Calculated properties

formula & system & functional & remark & result \\
\hline
elementary step CCO* + * → CO* + C* on Ru(101̄1) & - & rev-vdW-DF2 & this method missed its lab check & activation barrier from the adsorbed reactant 0.49 eV \\
the reaction Co(acac)2* → Co(CH3C(O)CHC(CH2)O)(acac)* + H* on Al/Co-terminated CoAl(110) & acac: acetylacetonate & optB88-vdW//rev-vdW-DF2 & the same calculation in rev-vdW-DF2 missed its lab check & activation barrier from the adsorbed reactant 0.07 eV; energy of the transition state relative to the gas-phase reactant -2.50 eV \\
on-surface decomposition Ni(CH₃NC(CH₃)NCH₂)* → Ni* + CH₃NC(CH₃)NCH₂* over Ni/Si-terminated NiSi(111) & - & rev-vdW-DF2 & this method missed its lab check; the saddle has no imaginary mode on a rigid slab & activation barrier from the adsorbed reactant 0.81 eV \\
CH₃Cl(a) → CH₃(a) + Cl(a) on the Si-terminated (112) face of the tetragonal polymorph of MoSi₂ & - & rev-vdW-DF2 & this method missed its lab check & activation barrier from the adsorbed reactant 0.63 eV; energy of the transition state relative to the gas-phase reactant 0.27 eV \\